First-principles data

SbP (R3m), ultrathin sheet, 2-layer by rVV10 (remark: doubtful) => ionisation energy 3.92 eV
Ga2SSe2 (Cm), (010) surface, 9.4 Å film by r²SCAN => ionisation energy 5.94 eV
Bi2Sb2Ga2Te9 (C2/m), ultrathin sheet, 2-layer by HISS (remark: doubtful: this k-mesh is coarse for a metal) => ionisation energy 5.24 eV
Cr2Ag2SiS6(010) slab (C2/m), 15.4 Å thick by HSE06 (remark: not the ground state) => ionisation energy 5.90 eV